First-principles data

Calculations on an adlayer of iPr-amd on Ni/Si-terminated NiSi(111) (1.54 nm² cell, iPr-amd: N,N'-diisopropylacetamidinate) with RPBE//rev-vdW-DF2 (remark: not checked against measurements) yield an E_f/adsorbate (mean) at 0.6 per nm², gas references CH4, NH3 and H2 of 8.19 eV, an E_f/adsorbate (mean) at 1.3 per nm², gas references CH4, NH3 and H2 of 8.13 eV, an E_f/adsorbate (mean) at 1.9 per nm², gas references CH4, NH3 and H2 of 9.00 eV and an E_f/adsorbate (mean) at 2.6 per nm², gas references CH4, NH3 and H2 of 9.55 eV.
Calculations on a single Co adatom on TiN(111), with a full layer of O in the places of the next N with r2SCAN+rVV10 (remark: an idealized termination) yield a minimum adatom–O distance in the ground-state adsorption geometry of 1.96 Å, a vertical distance above the outermost atom of the clean surface, at the minimum-energy site of 1.00 Å, a Bader charge q in the most favorable site of 0.96 e and an abs(μ_spin) on the adatom (Hirshfeld, lowest site) of 2.04 μB.
With HSE06 on r2SCAN geometries, we obtain for an In atom (bonded to 6 O at 2.08 to 2.25 Å) in amorphous In-Ga-Zn-O (In:Ga:Zn = 2:1:2) (defect-free, quenched sample 2) (remark: such values missed their lab check, which had only other elements; a learned potential made the glass; the sign means little, as η is near 1) a ¹¹⁵In quadrupole coupling C_Q (eQV_zz/h) of 186 MHz.
Calculations on the first transition state in the aqueous cleavage of the Si-N bond of Si(NH2)3-NHSiH3 (a cluster model of silicon nitride) by HO2⁻ (keeping its O-O bond) (3 further explicit waters, etchant at 1 mol/L, associative path; at this point: Si-O forms) with ωB97M-V/SMD//B3LYP-D4 yield a Wiberg bond index of the Si–N bond to the leaving group of 0.76, a central Si atomic charge (IAO) of 1.71 e, an IAO charge q(N) of the leaving atom of -1.18 e and a Si-O WBO (bond being formed) of 0.17.
Calculations on a surface Co atom (bonded to 7 Si, and to Ge of the adsorbate; 0.5 Å below the adsorbate-free surface's top heavy atom) beside reacted GeH4 (split into GeH2 (on Co and Si) and 2 × H (on Si)) on bare CoSi2(111), ending in a Si-Co-Si trilayer (coverage 0.91 per nm²) with RPBE ΔSCF on r2SCAN+rVV10 geometries (remark: its lab check passed, but had no case like this; other products may be lower) yield a Co 2p3/2 binding energy shift relative to the substrate peak of 0.08 eV.
With r2SCAN+rVV10, we obtain for initially bare MgO(100), after replacing 0.7 O per nm² by 2 Cl each (1.41 nm² cell) a number of broken back bonds per cell of 0.0.
Calculations on the electron-induced cleavage of a free W(CO)(NH3) molecule into neutral W(CO), the NH3⁺ fragment ion and 2 outgoing electrons with PBE0-D3(BJ)//ωB97X-D3(BJ) (remark: not checked against measurements; a ground state's spin is unsure) yield a minimum energy thermochemically required for the reaction at 0 K of 11.23 eV.
Calculations on a free-standing 0.63 nm diameter [110] nanowire of Ta [Im-3m] (8 atoms per repeat) with PBEsol on rescaled r2SCAN geometries (remark: functionals differ widely on its moments; its moments gain little, and may vanish with more k-points) yield a max. site magnetic moment of 0.00 μB.
With rev-vdW-DF2, we obtain for an ordered monolayer of the thiol C12H26S (R-SH → RS* + ½ H2, R = dodecyl) on clean Au(111) single-crystal surface (3.92 molecules per nm², 2 per cell) (remark: without the metal adatoms that real thiolates bind; without the herringbone reconstruction) a gauche defect count of the molecular tails of 0 per cell, an average number of bonds to the surface of 2 per molecule and an average S–Au bond length (molecule–surface) of 2.48 Å.
Calculations on the (Va_C + As_C) complex in diamond (C) (charge 0, spin 1/2, about C2h symmetry, nucleus: C with 4 C at 1.54 to 1.56 Å, 2.47 Å from the atom with the most spin, mean of 4 alike) with PBEsol on HSE06 geometries yield a ¹³C isotropic hyperfine parameter a_iso of 4.84 MHz, a b(¹³C) (where A∥ = a + 2b) of 1.64 MHz and a spin-up minus spin-down electron count in the atom's Voronoi cell of 0.011 electrons.
With B2GP-PLYP-D3(BJ)//ωB97X-D3(BJ), we obtain for SiH2Cl⁺ formation from gas-phase SiH2ClBr (e⁻ + SiH2ClBr → SiH2Cl⁺ + Br + 2e⁻) (remark: not checked against measurements) a minimum energy thermochemically required for the reaction at 0 K of 11.75 eV.
With RPBE on r2SCAN geometries, we obtain for vacancy-mediated migration of Fe in cubic Cu [Fm-3m, no. 225] (on Cu's site, paired with a vacancy of Cu) (remark: not checked against measurements) a barrier to long-range 3D migration of 0.73 eV, a peak energy of the highest impurity–vacancy exchange step, measured from the most strongly bound impurity–vacancy pair of 0.73 eV and a vacancy–solute binding energy, positive for attraction of 0.02 eV.
Calculations on the reaction Al(CH3)2* + F* + CH4(g) → Al(CH3)3* + HF(g) at the added Al atom (originally bonded to 5 F) on α-AlF3(01-12) with an added AlF3 monomer (1.92 nm² cell) with r2SCAN+rVV10 (remark: not checked against measurements; a state may be metastable) yield a ΔE of ligand uptake of 3.05 eV.
With LDA, we obtain for a rutile TiO2 supercell (8 formula units) with 2 Al and 2 Ta substituting for Ti atoms (lowest arrangement found, stress-free, space group Imma, the ideal rutile cell's axes a ≤ b) (remark: not checked against measurements) a unit-cell dimension a of 4.550 Å, a lattice parameter b of 4.550 Å, a unit cell parameter c of 2.931 Å, a V_cell/Z of 30.34 Å^3 and a maximum lattice angle deviation from 90° of 0.1 degrees.
Calculations on MoF6 adsorbed on (0001)-oriented Ru with a (2×2) superstructure of hcp-bound O (one O per four surface Ru atoms) (1.01 nm² cell) with transition-state theory on rev-vdW-DF2//r2SCAN+rVV10 (remark: not checked against measurements) yield an activation energy for molecular desorption from the Arrhenius equation at 250 °C of 0.57 eV, a lg(k_des/s⁻¹), molecular desorption, T = 150 °C of 10.0, a lg(k_des/s⁻¹), molecular desorption, T = 250 °C of 11.3, a lg(k_des/s⁻¹), molecular desorption, T = 350 °C of 12.1 and a lg(k_des/s⁻¹), molecular desorption, T = 450 °C of 12.7.
Calculations on the reaction Pd(PF3)3(g) + e⁻ → Pd(PF3)2⁺(g) + PF3⁻(g) + e⁻ with PBE0-D3(BJ)//ωB97X-D3(BJ) (remark: not checked against measurements) yield a minimum energy thermochemically required for the reaction at 0 K of 9.63 eV.